Computed values

r2SCAN meta-GGA gives the Sr-Cu-Ga-Sn compound Sr2CuGa3Sn4 (space group P-4m2) an avg. Bader vol. (Sr) of 21.2 Å³, an avg. Bader vol. (Cu) of 20.1 Å³, an avg. Bader vol. (Ga) of 22.6 Å³ and an avg. Bader vol. (Sn) of 30.5 Å³. r2SCAN+rVV10 predicts that Ba3OSb2 (space group Cmcm) has an average net Bader charge per Ba atom of 1.35 e, an average net Bader charge per Sb atom of -1.30 e and an average net Bader charge per O atom of -1.46 e.